Computed values

CuZn2Al, (100) slab, about 9 Å thick (on the ordered crystal's own axes), with Ga for the outermost Al / HSE06 / work function 4.45 eV
Hf5VC2N4 (P3m1), neutral nitrogen on the carbon site (next to 3 Hf and 3 V), 48-atom cell, from the pure elements / r2SCAN (remark: doubtful: the cells may differ in a second way, such as a distortion that only some of them made, so their differences needn't come from the stated change) / formation energy -1.98 eV
Hf2ZrTiGe4O16 (Pmm2) / PBEsol / formation energy -2.52 eV per atom
Cd2ZnS2Te (010) (Imm2), 8.4 Å film / HSE06 / ionization potential 5.58 eV
NaCd7O8 (Fmmm), close pair / HSE06 / density of states within about 0.4 eV of the Fermi level 0.494 states/eV per atom
B2 HfRu (Pm-3m), (110) surface, 4.5 Å film / r2SCAN / density of states within about 0.2 eV of the Fermi level 0.633 states/eV per atom
Ba2IrBiO6 (P-1) / rev-vdW-DF2 / density of states within about 0.4 eV of the Fermi level 0.448 states/eV per atom / spin polarisation near the Fermi level -42.81 % / largest spin moment on one atom 1.113 μB
MgGaAlS3Se (Cm) / MACE-MPA-0 (machine-learned potential) / volume 23.6 Å³ per atom
PbSnS2 (C2/m), (010) surface, 8.2 Å film / r2SCAN / electron affinity 3.27 eV
ScNi6P4 (P-6m2), neutral nickel on the phosphorus site (9-fold site), 33-atom cell / PBEsol+DMFT / largest lasting moment of a d shell in the paramagnet 0.805 μB / largest instantaneous moment of a d shell 1.024 μB
Fe3RhSb8 (P2/m) / PBEsol+DMFT / largest lasting moment of a d shell in the paramagnet 0.607 μB / largest instantaneous moment of a d shell 1.740 μB
HgTeCl (P-1), two-dimensional structure, 2 layers / r2SCAN+D3(BJ)+SOC / ionization potential 5.55 eV
Ge3Si2C (P3m1) / HSE06 / density of states within about 0.2 eV of the Fermi level 0.064 states/eV per atom
K2SrSnBr6 (R3) / SevenNet-l3i5 (machine-learned potential) / elastic constant C44 8.24 GPa / Poisson's ratio (Hill average) 0.346
Sc2BiSbTe6 (Pm), two-dimensional structure, 2 layers / r2SCAN+D3(BJ) / cleavage energy 0.48 J/m²
CoNbGe2 (100) (P4/nmm), 12.9 Å film / r2SCAN / mean distance to the nearest neighbour 2.472 Å / distance between the film's outermost nuclei 11.34 Å / shortest distance between two atoms 2.286 Å